Simulation summary

otherwise H-terminated Si(110), band of the Si-H stretch of SiH2 bonded to C and Si (2 modes per cell) at the reacting site after the step SiH3CH3(g) → SiH2CH3* + H* (at two bonded surface atoms (bare Si and bare Si)), 1.3 nm² cell; PBEsol (remark: not checked against measurements; the product may have lower forms; rough, from few k-points); integrated IR absorption intensity per cell, summed over both in-plane polarisations 320 km/mol
BF₃ on 4H-SiC(0001) terminated by one H atom per surface Si atom, coverage 1.02 per nm², intact; RPBE-D3//r2SCAN+rVV10 (remark: not checked against measurements); binding energy to the surface (negative if bound) -0.14 eV
single Bi adatom on freestanding graphene with a divacancy passivated by 4 H atoms, one per edge atom, where it lands; r2SCAN+rVV10 (remark: this method missed its lab check); d_⊥ from the sheet mid-plane 2.61 Å
isolated slab with 6 metal-atom layers built from bulk P21/c Hf₀.₅Zr₀.₅O₂ in the (001) orientation, Hf and Zr in alternate planes, with 2 HF taken up on each face per 27 Å² cell; r2SCAN+rVV10 (remark: not checked against measurements; sensitive to the arrangement of H; the k-mesh can miss a band edge); χ (from bulk CBM, face with higher E_vac) 3.67 eV; bulk-based EA of the surface with the lower E_vac 2.42 eV
iridium thermal ALD on the Ir(111) surface by alternating IrCl₃ and CH₃CH₂OH pulses, doses: 10 Pa for 2 s then 100 Pa for 10 s, with 5 s purges; a mean-field microkinetic model on r2SCAN+rVV10//rev-vdW-DF2 (worse than guessing on published processes) (remark: this model missed its lab check; unlimited, CVD-like growth from an endless supply of gas, with solid C favoured); net areal density of Ir atoms added per cycle at 400 °C 82 atoms/nm²
calcium fluoride (Fm3̄m, no. 225), Hᵢ–Hᵢ center, in its lowest form at each charge; DD-r2SCAN (remark: not checked against measurements); Ω_rel at q = 0 4.7 Å^3; strain derivative of the formation energy in charge state 0 under tensile biaxial strain in the (001) plane -40 meV/%; lowest slope of formation energy vs. tensile strain among defect orientations, uniaxial stress along [110], charge 0 -16 meV/%; strain sensitivity of the defect formation energy under [110] uniaxial tensile stress, signed maximum over orientations (q = 0) -7 meV/%
a-In–Ga–Zn–O with cation ratio In:Ga:Zn = 1:4:1, H atom (neighbours Ga at 1.70 Å (which has 4 O), Zn at 1.81 Å (3 O); nearest O at 2.53 and 2.58 Å) at an O vacancy holding one H (charge 0; as H on metal; the missing O was bonded to 2 Ga and 1 Zn; nearest metals Ga at 1.8 Å, Ga at 2.0 Å, Zn at 2.1 Å, Ga at 2.9 Å and Ga at 3.6 Å); r2SCAN (remark: a learned potential made the glass; it may ionize in a larger cell; this form is never the stable one in HSE06); s contribution to the local spin moment in the PAW sphere 0.028 electrons
rhodium (Fm3̄m, no. 225), in biaxial tension in (111), equal strains in the plane, free along its normal; PBEsol (remark: not checked against measurements; in r2SCAN an instability sets in before the peak); theoretical biaxial strength at the first true-stress peak 36.3 GPa; in-plane equibiaxial strain ΔL/L_0 at the stress peak 14 %
solid Zn(C8H11N2)(tBu) (C8H11N2 has SMILES CC(C)N=Cc1ccc[n-]1), molecular crystal, space group P21/c, 4 formula units per primitive cell; r2SCAN-D4//rev-vdW-DF2 (remark: the same calculation in rev-vdW-DF2 missed its lab check on differences between like compounds); electronic sublimation energy (no vibrational corrections) 108.9 kJ mol⁻¹; sublimation enthalpy at 298 K from the static energy with a −2RT correction 104.0 kJ mol⁻¹; static sublimation energy (D4 dispersion term only) 63.4 kJ mol⁻¹
Ge_S in free-standing puckered monolayer GeS; HSE06 (remark: the defect holds the carrier little better than the perfect sheet does; an unsure charge correction; such values missed their lab check); (+/2+) thermodynamic transition level above the valence band edge -0.53 eV; (+/2+) thermodynamic transition level below the conduction band edge 2.98 eV; vacuum-referenced (+2/+1) charge transition level -6.12 eV; (2−/−) thermodynamic transition level above the valence band edge 2.60 eV; (2−/−) thermodynamic transition level below the conduction band edge -0.15 eV; vacuum-referenced (-1/-2) charge transition level -2.99 eV
indium gallium zinc oxide (R3m, no. 160), Cr_In, ordered model, neutral, 3 unpaired electrons; r2SCAN; off-centre shift of chromium relative to the lattice site 0.01 Å
reaction N2H4* → 2 NH2* on Ru(0001) precovered with 1.3 PhEt per nm², 1.59 nm² cell, PhEt: ethylbenzene; optB88-vdW//rev-vdW-DF2 (remark: the same calculation in rev-vdW-DF2 missed its lab check on clean surfaces' barriers; the clean surface's cell may differ in width); transition-state destabilization relative to the clean surface, both energies referenced to the gas (positive = less stable) 0.36 eV
the aqueous cleavage of the Ga-Sb bond of Ga(OH)2(H2O)-SbH2 (a cluster model of GaSb) by OH⁻, 3 further explicit waters, etchant at 1 mol/L, hydrolysis; ωB97M-V/SMD//B3LYP-D4 (remark: this method missed its lab check; the metal has fewer neighbors than in many solids, so may react far more easily than its film; the metal may hold too few waters; ωB97M-V's barriers on metals are below measured ones); Gibbs free energy barrier at 25 °C (largest rise from the reactants or any preceding minimum) 76.0 kJ mol⁻¹; lg(k/s⁻¹) per bond from Eyring theory at 25 °C and c(etchant) = 1 mol/L -0.5
disordered RuO2 layer on Ru(0001), with 3.8 OH per nm² (a model of ruthenium's native oxide), reaction O-H* + MoOF4 → O-MoOF3* + HF, 1.57 nm² cell; RPBE//r2SCAN+rVV10 (remark: not checked against measurements; its electronic state is in doubt; one patch of a glass that a learned potential made); energy of the adsorbed products relative to the separated reactants 0.10 eV; overall reaction energy, separated reactants to separated products 0.23 eV; reaction energy from the separated reactants to the separated products, with the surface annealed 0.03 eV; desorption energy E_des of the gas-phase product 0.13 eV
HfVP (Pnma, no. 62), r2SCAN structure, axes b < a < c; r2SCAN + SOC + Boltzmann transport with a constant relaxation time (remark: the same calculation in r2SCAN missed its lab check on Hall coefficients for a constant mean free path; a component's sign depends on the scattering that is assumed); ordinary low-field Hall coefficient R_H for B ∥ a at 295 K (negative for electrons) 1.64 ×10⁻¹⁰ m³/C; weak-field ordinary Hall coefficient at 295 K with the magnetic field along the b axis -4.67 ×10⁻¹⁰ m³/C; low-field ordinary Hall coefficient R_H at 295 K for B ∥ c -4.46 ×10⁻¹⁰ m³/C; orientation-averaged normal Hall coefficient at 295 K (low field, negative for n-type conduction) -2.49 ×10⁻¹⁰ m³/C
a shorted capacitor of wurtzite Al0.67Sc0.33N (0001) between Mo(110) electrodes, 8 cation planes thick, ordered alloy with zigzag chains of the rarer cation, bcc Mo strained to fit the film, abrupt single-domain model, with 2/3 N added for each outermost cation at its top interface, polarized away from the top interface; RPBE on r2SCAN+rVV10 geometries (remark: not checked against measurements; an electrode reconstructed); shift in the top-electrode electron injection barrier, referenced to the stoichiometric interface 0.67 eV